1. 4L-WS2 (AbA/BcB/CaC/BcB), atomic planes listed from the bottom, A/B/C for anions and a/b/c for cations: HSE06 on r2SCAN+rVV10 geometries (remark: not checked against measurements) valence band maximum relative to the vacuum above (at Γ) -5.534 eV, share of the valence band maximum on layer 1 from the bottom 7 %, share of the valence band maximum on layer 2 from the bottom 35 %, share of the valence band maximum on layer 3 from the bottom 46 %, share of the valence band maximum on layer 4 from the bottom 12 %, conduction band minimum relative to the vacuum above (at K) -3.851 eV
2. the gas-phase reaction Al(acac)(CH3)2 → Al(CH3C(O)CHC(CH2)O)(CH3) + CH4, acac: acetylacetonate: ωB97M(2)//PBE0-D3(BJ) (remark: the same calculation in ωB97M-V missed its lab check) reaction enthalpy at 298 K 94.5 kJ/mol